Computed values

An In atom (bonded to 5 O; to 6 O without the defect; 2.65 Å from the defect) at interstitial H (charge +1; as a hydroxyl; nearest metals Zn at 2.3 Å, Zn at 2.5 Å, In at 2.6 Å, In at 2.8 Å and In at 2.8 Å) in amorphous In-Ga-Zn oxide (In:Ga:Zn = 3:1:1) was studied in r2SCAN meta-GGA (remark: such values missed their lab check, which had only other elements; a learned potential made the glass; includes a lasting rearrangement of the glass; the sign means little, as η is near 1), where its ¹¹⁵In nuclear quadrupole coupling constant (C_Q) equals 201 MHz and its η<sub>Q</sub> equals 0.93.